SevenNet-l3i5 (machine-learned potential) predicts that a neutral Ni-on-Al antisite (next to 6 Al, 6 Co and 2 Ni) in Co5Ni2Al7 [C2/m] (28-atom cell, from the pure elements) has an E_form of 1.35 eV.

MACE-MPA-0 (machine-learned potential) predicts that the Y2Hf2Ir3 (10-11) surface [R-3m] (11.7 Å thick film) has a surface energy σ of 1.49 J m⁻².

PBEsol predicts that YURh4B4C2 [Cmmm] has a formation energy per atom of -0.53 eV atom⁻¹.

r2SCAN+D3(BJ) gives a mercury dopant on a silver site in AgNCO [P21/m] (1 of 8 replaced) an energy of substitution of 1.06 eV.

PBEsol gives CoPd2Ni [R3m] a density of states N(E) averaged over approximately EF ± 0.4 eV of 1.244 states/eV per atom, a degree of spin polarisation around EF of -52.83 % and a maximum site-projected spin moment of 1.872 μB.

HSE06 gives the (100) surface of CaZnGa3 [I-4m2] (6.2 Å film) (remark: doubtful) a density of states N(E) averaged over approximately EF ± 0.2 eV of 0.406 states/eV per atom.

LDA gives a platinum dopant on a silicon site in chalcopyrite MgSiAs2 (1 of 16 replaced) a total spin moment per cell of 0.009 μB and a maximum site-projected spin moment of 0.002 μB.

r²SCAN predicts that Nb3MoCu2Al6 [P3m1] has a formation energy per atom of -0.43 eV atom⁻¹.

r²SCAN gives Cl substituting for O (site 2 of 4) in Sc3AlO6 [Cmc21] (1 in 24) an energy of substitution of 5.72 eV.

HSE06 predicts that the Heusler GdCu2In (110) surface (4.6 Å thick film) has a theoretical band-gap energy of 0.00 eV.

PBEsol gives H4NI [P4/nmm] a theoretical band-gap energy of 3.65 eV.

PBEsol+DMFT predicts that BaNiPdP4 [I-4m2] has a largest screened d-shell local moment in the paramagnetic phase of 0.077 μB, a largest equal-time local magnetic moment of any d shell of 0.977 μB and a mass enhancement factor of 1.100.

WC gives the Y2PdAuAl4 (010) surface [Amm2] (8.7 Å thick film) a density of states N(E) averaged over approximately EF ± 0.2 eV of 0.542 states/eV per atom.

r²SCAN gives the Mn6Ge2P (10-10) surface [P-62m] (16.4 Å thick film) a density of states N(E) averaged over approximately EF ± 0.2 eV of 0.335 states/eV per atom, a degree of spin polarisation around EF of -21.72 % and a maximum site-projected spin moment of 3.749 μB.

r2SCAN+D4 gives a neutral antimony-on-gallium antisite (site 6 of 7) in Ga7As2Sb5 [Cm] (42-atom supercell, referenced to the pure elements) (remark: doubtful: it includes the strain energy of another functional's geometry) an E_form of 1.58 eV.

r2SCAN+rVV10 gives a neutral iron-on-niobium antisite in Ba2FeNbO6 [P4/mmm] (40-atom supercell, referenced to the pure elements) (remark: not the ground state) an E_form of 5.55 eV.

PBEsol predicts that a neutral platinum-on-palladium antisite (site 2 of 7) in PtPd14Bi [Amm2] (32-atom supercell, referenced to the pure elements) has an E_form of -0.02 eV.

r2SCAN+rVV10 gives ScGeSbTe4 [Cm] a harmonic average of the effective mass of holes over crystal directions of 0.232 m0.

HSE06 predicts that the MgScPt (001) surface [Pnma] (4.1 Å thick film) (remark: doubtful) has a density of states N(E) averaged over approximately EF ± 0.2 eV of 0.474 states/eV per atom.

r²SCAN predicts that a tellurium dopant on an arsenic site in InAl3N3As [Pm] (1 of 4 replaced) has an a-axis length of 5.436 Å, a unit-cell parameter b of 3.399 Å, a lattice constant c of 6.258 Å, a mean dopant–neighbour distance over the 4 closest atoms of 2.590 Å and a ΔV_atom/V_atom of 2.752 %.

r²SCAN predicts that the Pt6Ni5Zn (001) surface [Immm] (5.7 Å thick film) (remark: doubtful) has a surface energy σ of 2.31 J m⁻².

PET-MAD-S 1.6 (machine-learned potential) gives Au4Ag3In2 [C2/m] a volume per atom of 18.5 Å³ per atom.

r²SCAN gives Sr4Te3Se5 [P1] a harmonic average of the effective mass of holes over crystal directions of 1.003 m0 and an energy relative to the composition-weighted average of SrSe2 and SrTe2 in their C2/c forms of 18.03 meV/atom.

PBEsol gives the ScHfAg (001) surface [Pnma] (12.0 Å thick film) an electron work function of 3.81 eV.